Calculated properties

ωB97M-V without VV10//ωB97X-D3(BJ) gives gaseous NbCl5(SMe2) (name: pentachloro(dimethyl sulfide)niobium) a total dipole moment of 4.46 D.
ωB97M-V without VV10//ωB97X-D3(BJ) gives gaseous Pt(CO)2(NCMe) (name: (acetonitrile)dicarbonylplatinum) a total dipole moment of 2.34 D.
ωB97X-D3(BJ) predicts that gaseous In(PH2)F2 has a permanent dipole moment of 4.05 D.